Simulation summary

compound, space group, system, method, result
rhombohedral Cd2Zn3S4Se, "R3m, #160", -, PET-OMAD-S (machine-learned potential), wavenumber of the lowest-lying optical phonon at the Brillouin zone centre (negative if imaginary) 32.55 1/cm; direction-averaged lattice contribution to the thermal conductivity at 300 K 6.653 W m-1 K-1; lattice thermal conductivity perpendicular to the c axis at 300 K 7.776 W m-1 K-1; lattice thermal conductivity parallel to c (300 K) 4.406 W m-1 K-1; average κ_L at 300 K (isotopically pure) 6.840 W m-1 K-1
triclinic SnZr2Se3S3, "P1, #1", -, rVV10, wavenumber of the lowest-lying optical phonon at the Brillouin zone centre (negative if imaginary) 35.61 1/cm
LaLuY2O6, Pm, "+1% uniaxial strain along [100], other dimensions held", DFT (r2SCAN), wavenumber of the lowest-lying optical phonon at the Brillouin zone centre (negative if imaginary) 80.73 1/cm; average ε_∞ 4.229; direction-averaged n(0) 2.057
cubic Sr4Ga6O12Te, "I-43m, #217", at the lattice parameters of Sr4Al6O12Te, DFT (r2SCAN), wavenumber of the lowest-lying optical phonon at the Brillouin zone centre (negative if imaginary) -55.15 1/cm
trigonal Ca2MgSe3, "P-3m1, #164", -, DFT (PBEsol), wavenumber of the lowest-lying optical phonon at the Brillouin zone centre (negative if imaginary) 91.61 1/cm; average ε_∞ 6.131; direction-averaged lattice contribution to the thermal conductivity at 300 K 6.436 W m-1 K-1; lattice thermal conductivity perpendicular to the c axis at 300 K 6.067 W m-1 K-1; lattice thermal conductivity parallel to c (300 K) 7.174 W m-1 K-1; average κ_L at 300 K (isotopically pure) 6.726 W m-1 K-1
monoclinic ZrW2SSe5, "Cm, #8", -, GFN1-xTB (tight binding), wavenumber of the lowest-lying optical phonon at the Brillouin zone centre (negative if imaginary) 73.64 1/cm
tetragonal BeZn3O4, "I-42m, #121", -, SevenNet-0 (machine-learned potential), wavenumber of the lowest-lying optical phonon at the Brillouin zone centre (negative if imaginary) 139.7 1/cm
OsPdAs, F-43m, -, DFT (r2SCAN), wavenumber of the lowest-lying optical phonon at the Brillouin zone centre (negative if imaginary) 190.1 1/cm
rhombohedral K3Sc2AlSb3H3, "R3, #146", -, hybrid DFT (HSE06), wavenumber of the lowest-lying optical phonon at the Brillouin zone centre (negative if imaginary) 32.85 1/cm
trigonal SnIn4S7, "P-3m1, #164", at the lattice parameters of SnIn4Se7, rVV10, wavenumber of the lowest-lying optical phonon at the Brillouin zone centre (negative if imaginary) -129.1 1/cm
rhombohedral Cd4SSe2Te, "R3m, #160", at the lattice parameters of Hg4SSe2Te, DFT (PBEsol), wavenumber of the lowest-lying optical phonon at the Brillouin zone centre (negative if imaginary) 26.00 1/cm
half-Heusler NaZnSb, F-43m, -, DFT (PBEsol), wavenumber of the lowest-lying optical phonon at the Brillouin zone centre (negative if imaginary) 152.9 1/cm
cubic Ba4O3F, "Pm-3m, #221", -, DFT (LDA), wavenumber of the lowest-lying optical phonon at the Brillouin zone centre (negative if imaginary) 84.89 1/cm
rhombohedral CuPtF6, "R-3, #148", under uniaxial strain of +1% in the [0001] direction, SevenNet-0 (machine-learned potential), wavenumber of the lowest-lying optical phonon at the Brillouin zone centre (negative if imaginary) 95.20 1/cm
orthorhombic SrCaAu2Zn, "Imm2, #44", under uniaxial strain of +2% in the [001] direction, hybrid DFT (HSE06), wavenumber of the lowest-lying optical phonon at the Brillouin zone centre (negative if imaginary) 53.59 1/cm
Mn2SnS4, Cmmm, -, MACE-MPA-0 (machine-learned potential), wavenumber of the lowest-lying optical phonon at the Brillouin zone centre (negative if imaginary) 70.84 1/cm